First-principles data

r2SCAN+rVV10 gives Cs$_{2}$HfF$_{6}$ in P$\bar{3}$m1, trigonal a ΔH$_{f}$ of -3.76 eV per atom.
DFT (r2SCAN) gives Ti$_{3}$Nb$_{7}$Ge$_{6}$ in P$\bar{6}$2m, hexagonal a ΔH$_{f}$ of -0.55 eV per atom.
DFT-PBE gives AlReO$_{4}$ in C2/m, monoclinic a ΔH$_{f}$ of -2.14 eV per atom.
DFT (r2SCAN) gives AcTe in Fm$\bar{3}$m, cubic a ΔH$_{f}$ of -1.76 eV per atom.